Simulation summary

monoclinic HfO2 [P2_1/c, No. 14], complex of a silicon atom occupying a hafnium lattice site and fluorine at an interstitial site (Si_Hf–F_i) by HSE06 hybrid DFT (remark: Si_Hf–F_i can rearrange into a lower defect; F_i can rearrange into a lower defect) → binding energy of the complex (Si_Hf^× + F_i′ → (Si_Hf–F_i)′, positive if bound) 0.84 eV
monoclinic ZrO2 [P2_1/c, No. 14], complex of a nitrogen atom occupying an oxygen lattice site and fluorine at an interstitial site (N_O–F_i) by r2SCAN meta-GGA (remark: N_O–F_i(0) can rearrange into a lower defect; N_O–F_i can rearrange into a lower defect; F_i can rearrange into a lower defect) → binding energy of the complex (N_O^• + F_i′ → (N_O–F_i)^×, positive if bound) 1.43 eV
beta-Ga2O3 [C2/m], C on O's site next to S on O's site by HSE06 hybrid DFT (remark: C_O–S_O(+4) may not be converged; the host may rearrange around C_O–S_O(+4)) → binding energy of the complex (C_O^•••• + S_O^× → (C_O–S_O)^••••, positive if bound) -0.75 eV
hexagonal GeO2, complex of a silicon atom occupying a germanium lattice site and an yttrium atom occupying a germanium lattice site (SiGe–YGe) by HSE06 hybrid DFT (remark: Si_Ge–Y_Ge can rearrange into a lower defect; the host may rearrange around Si_Ge–Y_Ge(+1); Y_Ge can rearrange into a lower defect; the host may rearrange around Y_Ge(+1)) → binding energy of the complex (Si_Ge^× + Y_Ge^• → (Si_Ge–Y_Ge)^•, positive if bound) 0.10 eV